W4SeTe7 (P3m1, No. 156), biaxially strained by +2% in the (0001) plane by rev-vdW-DF2 -> mean in-plane stress, positive in tension 3.006 GPa
tungsten molybdenum telluride WMoTe4 (P-6m2, No. 187), biaxially strained by +1.5% in the (0001) plane by rev-vdW-DF2 -> mean in-plane stress, positive in tension 2.168 GPa
barium strontium niobium oxide BaSr2Nb3O9 (P4/mmm, No. 123), biaxially strained by -1.5% in the (001) plane by PBEsol -> mean in-plane stress, positive in tension -6.384 GPa
cinnabar-type cadmium(II) telluride (P3121, No. 152), +1.5% biaxial strain parallel to (0001), zero out-of-plane strain by PBE -> mean in-plane stress, positive in tension 1.064 GPa
GdCu5 (P6/mmm), +1% biaxial strain in the (0001) plane by MACE-MPA-0 (machine-learned potential) -> mean in-plane stress, positive in tension 1.651 GPa
niobium vanadium oxide NbVO5 (Cm, No. 8), +2.4% biaxial strain parallel to (010), zero out-of-plane strain by PBEsol (remark: doubtful) -> mean in-plane stress, positive in tension 5.369 GPa
h-boron nitride (P63/mmc, No. 194), biaxially strained by +2% in the (0001) plane by rev-vdW-DF2 -> mean in-plane stress, positive in tension 19.59 GPa
Ca2Cu6P5 (I4/mmm), -2% biaxial strain in the (001) plane by PBE (remark: doubtful) -> mean in-plane stress, positive in tension -3.347 GPa
SiGe (Pmm2, No. 25), biaxially strained by +3% in the (001) plane by LDA -> mean in-plane stress, positive in tension 4.104 GPa
barium tin zirconium oxide BaSnZr2O6 (Pmm2, No. 25), biaxially strained by -3.6% in the (010) plane by PBE -> mean in-plane stress, positive in tension -9.807 GPa
indium gallium aluminum antimonide In2Ga3AlSb6 (Pmm2, No. 25), biaxially strained by -1.2% in the (100) plane by PBEsol -> mean in-plane stress, positive in tension -1.080 GPa
Cd3In2GeO8 (Cm, No. 8), -1.5% biaxial strain parallel to (001), zero out-of-plane strain by PBEsol -> mean in-plane stress, positive in tension -4.944 GPa
chalcopyrite CGSe, +2.4% biaxial strain parallel to (001), zero out-of-plane strain by r2SCAN -> mean in-plane stress, positive in tension 3.264 GPa
Ge3Si3N8 (R3), +2.4% biaxial strain in the (10-10) plane, other dimensions held by PBE -> mean in-plane stress, positive in tension 11.69 GPa
LaPb2TaO6 (C2/m), -2.4% biaxial strain in the (001) plane by r2SCAN -> mean in-plane stress, positive in tension -4.211 GPa
NiCu (I41/amd), +2.25% biaxial strain in the (001) plane by PBE (remark: doubtful) -> mean in-plane stress, positive in tension 2.758 GPa